| Compound | Symmetry | Method | Remark | Energy per atom referenced to the Cm-ordered phase with 71% unlike pairs [meV atom⁻¹] |
|---|---|---|---|---|
| AgHgInTe3 | Cc | TM | doubtful: it includes the strain energy of another functional's geometry | -1.589 |